{"compound": "otherwise Cl-covered Si(001)-2×1", "system": "reaction SiH3CH3(g) → SiH2CH3* + H* (dissociative adsorption) at the two atoms of one dimer (bare Si and bare Si), 2.36 nm² cell", "method": "r2SCAN+rVV10", "length of the new Si-Si bond in the product [Å]": 2.37, "length of the new H-Si bond in the product [Å]": 1.49}